First-principles data

r2SCAN+rVV10 run on hydroxylated monoclinic HfO2(-111), with 2.3 terminal OH and 2.3 bridging OH per nm², surface O atom (bonded to Hf, and to Zr of the adsorbate; accepting an H bond from O; level with the adsorbate-free surface's top heavy atom) beside the adsorbed product of the step O-Zr(NMe2)3* + H2O → O-Zr(NMe2)2(OH)* + HNMe2 (earlier: Zr(NMe2)4 binds at O-H and loses NMe2 as HNMe2), coverage 0.76 per nm² (remark: the product may have lower forms) finished: O-Hf bond distance = 2.05 Å, distance from surface O to the bonded Zr atom of the adsorbate = 1.94 Å, d(H···A) of the H-bond accepted from O = 1.90 Å